RbCd(SCN)3 (P21/c), (001) surface
functional: DFT-r2SCAN
surface energy: 0.16 J/m2

SiAs4Se8 (C222)
functional: r2SCAN+rVV10
average volume per atom: 44.6 A^3/atom

Rh2TiGe (rhodium titanium germanide) (I4/mmm)
functional: r2SCAN, from the Fermi surface
directionally averaged Drude plasma energy: 2.93 eV

Lu2WO6 (lutetium tungsten oxide) (P2/c)
functional: derived from AMSET without the carriers' screening of phonons (r2SCAN's bands fitted to HSE06's, with spin-orbit coupling), and from the phonons' Boltzmann equation (r2SCAN)
dimensionless figure of merit at 900 K, optimised over electron concentration, with the phonon thermal conductivity scaled from 300 K: 0.031